hydrogen interstitial (H_i) in amorphous Ga-Sn oxide with Ga:Sn = 1:1, Fermi level at the conduction band minimum, against ½H2
functional: HISS
remark: a learned potential made the glass; not checked against measurements
standard deviation over sites of the formation energy (charge +1): 0.20 eV
standard deviation over sites of the formation energy (charge -1, counting only the hydride at -1): 0.36 eV

single H substituting for one O in amorphous In–W oxide of composition In:W = 5:1, Fermi level at the conduction band minimum, against ½O2 and ½H2
functional: DFT (r2SCAN)
remark: a learned potential made the glass; not checked against measurements; single trapped electrons weren't searched, and may be lower in hybrids
standard deviation over sites of the formation energy (charge +1): 0.40 eV

interstitial H in amorphous In-Sb oxide (In:Sb = 5:1), Fermi level at the conduction band minimum, against ½H2
functional: DFT (r2SCAN)
remark: a learned potential made the glass; not checked against measurements; some of its traps are shallow in r2SCAN, and may ionise in a larger cell
standard deviation over sites of the formation energy (charge -1): 0.29 eV

O-site Cl in amorphous Ga-Zn mixed oxide ([Ga]:[Zn] = 5:1), Fermi level at the conduction band minimum, against ½Cl2 and ½O2
functional: DD-PBE0
remark: a learned potential made the glass; not checked against measurements
standard deviation over sites of the formation energy (charge +1): 0.61 eV
standard deviation over sites of the formation energy (charge -1): 0.80 eV

O-site N in amorphous In-Ga mixed oxide ([In]:[Ga] = 1:5), Fermi level at the conduction band minimum, against ½N2 and ½O2
functional: hybrid DFT (HSE06)
remark: a learned potential made the glass; not checked against measurements, and a related check on crystals missed
standard deviation over sites of the formation energy (charge +1): 0.57 eV
standard deviation over sites of the formation energy (charge -1): 0.41 eV